PBEsol on HSE06 geometries gives an O vacancy (charge +2; 3.2 Å into the amorphous HfO2 from the interface; nearest its centre are Hf at 2.3 Å, Hf at 2.4 Å and O at 2.5 Å) in a stack of Si(001)–HfO2 interface (remark: atoms' shifts narrowly missed their lab check; one small model of the interface) a defect-induced Hf 4f core-level binding-energy shift without final-state effects, for an individual atom 2.3 Å from the defect centre of 0.81 eV, a defect-induced Hf 4f core-level binding-energy shift without final-state effects, for an individual atom 2.4 Å from the defect centre of 0.50 eV, an initial-state ΔBE(O 1s) due to the defect (single atom, lower ΔBE of 2 site types 2.5 Å from defect center) of 0.78 eV, a defect-induced O 1s XPS binding energy shift in the initial-state approximation for the one atom of the higher-valued of 2 types located 2.5 Å from the center of the defect of 0.93 eV, a defect-induced Hf 4f core-level binding-energy shift without final-state effects, for an individual atom 2.5 Å from the defect centre of 0.46 eV and an initial-state O 1s core-electron binding energy shift (ΔCEBE) induced by the defect on one atom lying 2.8 Å from its centre, the 3rd of 3 classes at that radius from highest to lowest value of 0.30 eV.